Computed values

Hf₃SiO₈ (space group I4̄2m), (001)-oriented surface
functional: r2SCAN
surface formation energy: 1.43 J/m²

InSb (space group P4/nmm), (102)-oriented surface
functional: r²SCAN+rVV10
surface formation energy: 0.43 J/m²

CuHg₂AlS₄ (space group I4̄2m), (110)-oriented surface
functional: r²SCAN+rVV10
surface formation energy: 0.55 J/m²

ZnBe₃Se₄ (space group P4̄3m), (110)-oriented surface
functional: r2SCAN
surface formation energy: 0.50 J/m²

Ba₂W₂N₅ (space group P2₁/c), (001)-oriented surface
functional: r2SCAN
surface formation energy: 0.59 J/m²

BaSrInSbO6 (space group F-43m), (211) surface
functional: r2SCAN
surface formation energy: 1.46 J/m²

Sm₂RhGe₃ (space group Fmmm), (110)-oriented surface
functional: r2SCAN
surface formation energy: 1.11 J/m²

HfZr (space group P-6m2), (11-23) surface
functional: LDA
surface formation energy: 2.13 J/m²

CuGeSiP3 (space group Cm), (11-1) surface
functional: r2SCAN
surface formation energy: 0.85 J/m²

La₂IrCu₃ (space group R3̄m), (101̄1)-oriented surface
functional: r2SCAN
surface formation energy: 0.94 J/m²

ZrTaN (space group P3m1), (112̄0)-oriented surface
functional: r2SCAN
surface formation energy: 2.56 J/m²

La₂BiTe (space group R3̄m), (101̄4)-oriented surface
functional: r²SCAN+rVV10
surface formation energy: 0.63 J/m²

La₈Ir₂₄Ga₁₅As (space group Cmm2), (001)-oriented surface
functional: r2SCAN
surface formation energy: 1.81 J/m²

antimonselite (Sb₂Se₃), (101)-oriented surface
functional: r²SCAN+rVV10
surface formation energy: 0.27 J/m²

Gd₂ZrO₅ (space group Pnma), (102)-oriented surface
functional: r2SCAN
surface formation energy: 1.12 J/m²

Fe5Ni7 (space group P4/mmm), (113) surface
functional: r2SCAN
surface formation energy: 2.33 J/m²